First-principles data

[r2SCAN shifted to the HSE06 gap] ZnTiSb(PO4)3 (space group R3c): ordinary refractive index at 589 nm = 1.99, refractive index along the c axis at 589 nm = 2.21
[r2SCAN shifted to the HSE06 gap] Al2O3 (space group C2/c): refractive index at 589 nm for light polarized almost perpendicular to the bc plane = 1.58, real part of the refractive index for E ∥ b at 589 nm = 1.58, n (λ = 589 nm, E at 9° to c) = 1.60; vs measured: Al2O3 (corundum, R-3c): refractive index = 1.768 (at 589.3 nm, in the basal plane, 293 K)
[r2SCAN shifted to the HSE06 gap] Ba2SrSn2O7 (space group I4/mmm, tetragonal): ordinary refractive index at 589 nm = 1.96, refractive index along the c axis at 589 nm = 1.98
[r2SCAN+rVV10 shifted to the HSE06 gap] C20H28N8Na2NiO6 (space group P-1, triclinic): refractive index n at 20° from [100] (λ = 589 nm) = 1.58, n (λ = 589 nm, E at 35° to c) = 1.64, refractive index n at 56° from [010] (λ = 589 nm) = 1.79